gaseous GaHBr, name: bromohydridogallium
functional: ωB97M-V without VV10//ωB97X-D3(BJ)
remark: not checked against measurements
rotationally averaged electronic polarisability in the static limit: 8.60 Å3

α-quartz SiO2, substitutional Cd impurity at the Si site
functional: r²SCAN
remark: the spin is unsure
N_unpaired (q = -1): 1
N_unpaired (q = -2): 0.0

H-transfer step from adsorbed CH3NH2 to the W(110) surface, CH3NH2* → CH2NH2* + H*
functional: r2SCAN+rVV10//rev-vdW-DF2
remark: the same calculation in rev-vdW-DF2 missed its lab check
activation energy (Ea) relative to the adsorbed reactant state: 0.69 eV
transition-state energy referenced to the vapour-phase reactant: -0.84 eV

single gas-phase pair of neutral Br and Pd atoms, lowest electronic state found, head-on collision, vs. center-of-mass energy
functional: scalar-relativistic r2SCAN
remark: not checked against measurements
apsis of the collision at 1 eV: 1.807 Å
apsis of the collision at 3 eV: 1.728 Å
apsis of the collision at 10 eV: 1.573 Å
apsis of the collision at 30 eV: 1.371 Å
apsis of the collision at 100 eV: 1.121 Å
apsis of the collision at 300 eV: 0.896 Å

Pt (Fm-3m), in shear on (111) along [1-10], other stresses relaxed
functional: r²SCAN
remark: a lower, probably false magnetic state was set aside
bond length d of the most stretched Pt–Pt pair at a shear strain of 5.2%: 2.877 Å
bond length d of the most stretched Pt–Pt pair at a shear strain of 7%: 2.914 Å

gas-phase reaction Al(CH3CH(CH2)CH3)2(Me-amd) → AlH(CH3CH(CH2)CH3)(Me-amd) + CH3C(CH2)CH3, Me-amd: N,N'-dimethylacetamidinate
functional: CCSD(T)//PBE0-D3(BJ)
remark: not checked against measurements
298 K enthalpy of reaction: 102.2 kJ/mol

monoclinic (P21/c) HfO2 with Ba on 6.25% of the cation sites and Mo on 6.25% of the cation sites, stress-free, one quasi-random Hf28Ba2Mo2O64 cell
functional: r2SCAN+rVV10
mean strain-clamped static permittivity, electronic plus ionic: 22.7
lowest principal low-frequency permittivity at constant strain, electronic plus ionic: 18.1
intermediate principal component of the static permittivity tensor (clamped): 23.7
greatest principal value of the static relative permittivity tensor at zero strain change: 26.3

clean Si(001)-2×1, reaction AsH3(g) → AsH2* + H* (dissociative adsorption) at the two atoms of one dimer (bare Si and bare Si), 2.36 nm² cell
functional: HSE06-D3(BJ)//r2SCAN+rVV10
remark: not checked against measurements
precursor-state adsorption energy before reaction (negative = bound): -1.20 eV
E(product) − E(separated reactants): -2.60 eV

a-InGaZnO4 obtained at a quenching rate of 3 K ps⁻¹, In atom (neighbours O at 2.11, 2.12, 2.18 and 2.47 Å; H at 1.76 Å; nearest metal Zn at 3.30 Å; 1.76 Å from the defect) at an O vacancy holding two H (charge 0; as two H on metals; the missing O was bonded to 1 In, 1 Ga and 2 Zn; nearest metals Ga at 1.9 Å, Zn at 2.2 Å, In at 2.4 Å, Zn at 2.5 Å and Ga at 3.5 Å)
functional: HSE06 ΔSCF on r2SCAN geometries
remark: not checked against measurements; a learned potential made the glass
ΔBE(In 3d) relative to the In mean in the defect-free film: -0.05 eV

O-transfer step from adsorbed MoOBr4 to the Mo(111) surface, MoOBr4* → MoBr4* + O*
functional: r2SCAN+rVV10//rev-vdW-DF2
remark: the same calculation in rev-vdW-DF2 missed its lab check; only an estimate, as no saddle converged; a reactant or product has no intact minimum
transition-state energy referenced to the vapour-phase reactant: -7.89 eV

Br-covered Al(110) at a coverage of 17.8 Br atoms/nm², starting from the clean surface, in-plane supercell area: 0.90 nm2
functional: r2SCAN+rVV10
remark: a rebuilt layer, which a real surface needn't reach
mean atoms-in-molecules (AIM) charge on added Br attached to 2 Al and sitting more than 0.6 Å below the highest of them: -0.83 e
d_avg(Br–Al) for introduced Br bound to 2 Al (the highest of them more than 0.6 Å above that Br): 2.536 Å

TiSi2 (Fddd), vacancy-mediated Ga diffusion, occupying the Si lattice site, associated with a missing Si atom, lattice constants in the order c > b > a
functional: RPBE on r2SCAN geometries
remark: not checked against measurements
impurity–vacancy binding energy (positive if attractive): 0.12 eV